Computed values

[HSE] Hf₃Fe₂Cu (P4/mmm, tetragonal), (110) face, slab thickness = 4.4 Å: work function = 3.83 eV
[GGA-PBEsol] Hf3Ti2In, (010) film, about 13 Å thick ({110} on the underlying tetragonal axes), with Al for the outermost Ti: work function = 4.02 eV
[r²SCAN] Ti₅MnRh₄ (P4/mmm, tetragonal), (110) face, slab thickness = 8.4 Å: work function = 4.43 eV
[SOGGA] CaPtZn₃ (Cmcm, orthorhombic), (110) face, slab thickness = 5.1 Å: work function = 3.92 eV
[GGA-PBEsol] PrCrO₄ (I4₁/amd, tetragonal), (100) face, slab thickness = 3.6 Å: work function = 4.23 eV
[LDA] CaCu2Si (R-3m), (10-10) surface, 5.9 Å film: work function = 4.02 eV
[GGA-PBEsol] TiIr (Cmcm, orthorhombic), (010) face, slab thickness = 4.1 Å: work function = 4.40 eV
[OFR2] Pd3Cu2In (Cmmm), (010) surface, 18.5 Å film: work function = 4.48 eV
[mBEEF] Mg2Au3Ag3 (Immm), (100) surface, 9.6 Å film (remark: doubtful): work function = 4.36 eV
[BLYP] PdAuIn2 (P-3m1), (10-10) surface, 14.5 Å film: work function = 3.46 eV
[HISS] VIrGa (P6̄2m, hexagonal), (101̄0) face, slab thickness = 12.4 Å (remark: doubtful: the cells may be in different spin or electronic states, so their differences needn't come from the stated change): work function = 4.46 eV
[SCAN+rVV10] Hf₆PtSe₂ (P6̄2m, hexagonal), (101̄0) face, slab thickness = 6.4 Å: work function = 3.89 eV